AgCuS (space group Cmme) by DFT (r2SCAN) -> electron effective mass 0.17 m₀
LiCuO (space group I4/mmm) by DFT (r2SCAN) -> electron effective mass 0.65 m₀
ordered In<sub>0.5</sub>Ga<sub>0.5</sub>S (space group P-1) by DFT (r2SCAN) -> electron effective mass 0.39 m₀
SrBi<sub>2</sub>Sb<sub>2</sub>O<sub>9</sub> (space group I4/mmm) by DFT (r2SCAN) -> electron effective mass 0.44 m₀
TlSbO<sub>3</sub> (space group Fd-3m) by DFT (r2SCAN) -> electron effective mass 0.27 m₀
spinel CdGa2O4 (space group Fd-3m) by DFT (r2SCAN) -> electron effective mass 0.24 m₀
Lu2CBr2 (space group R-3m) by r2SCAN+D4 -> electron effective mass 0.51 m₀
WSeS (space group P-3m1) by HSE06 with spin-orbit coupling where it matters -> electron effective mass 0.61 m₀
PbTeO<sub>4</sub> (space group C2/c) by DFT (r2SCAN) -> electron effective mass 1.18 m₀
Tl<sub>2</sub>SrO<sub>2</sub> (space group P-3m1) by DFT (r2SCAN) -> electron effective mass 0.30 m₀
Rb<sub>2</sub>MnCl<sub>4</sub> (space group I4/mmm) by r2SCAN+rVV10 -> electron effective mass 8.09 m₀
Mg<sub>3</sub>Al<sub>2</sub>O<sub>6</sub> (space group C2/m) by DFT (r2SCAN) -> electron effective mass 0.39 m₀
Hg2GeSe4 (space group I-42m) by r2SCAN+rVV10 -> electron effective mass 0.13 m₀
half-Heusler ZrPdSn by DFT (r2SCAN) -> electron effective mass 0.58 m₀
MoSeS (space group P6<sub>3</sub>mc) by DFT (r2SCAN) -> electron effective mass 0.53 m₀
2H-WS<sub>2</sub> (space group P6<sub>3</sub>/mmc) by r2SCAN+D4 -> electron effective mass 0.57 m₀
Ca2TiO4 (space group Pmc21) by DFT (r2SCAN) -> electron effective mass 0.86 m₀
Ba<sub>2</sub>TaSbO<sub>6</sub> (space group R3) by DFT (r2SCAN) -> electron effective mass 1.30 m₀
ZnGeP<sub>2</sub> (space group Pmc2<sub>1</sub>) by DFT (r2SCAN) -> electron effective mass 0.25 m₀
h-GaTe by r2SCAN+rVV10 -> electron effective mass 0.27 m₀
Ba<sub>2</sub>SrTeO<sub>6</sub> (space group R-3) by DFT (r2SCAN) -> electron effective mass 0.49 m₀
mullite-type Bi<sub>2</sub>Ga<sub>4</sub>O<sub>9</sub> by DFT (r2SCAN) -> electron effective mass 0.66 m₀
CaLu2Po4 (space group Imma) by r2SCAN+rVV10 -> electron effective mass 0.34 m₀
HfSnO<sub>4</sub> (space group Cmmm) by DFT (r2SCAN) -> electron effective mass 0.37 m₀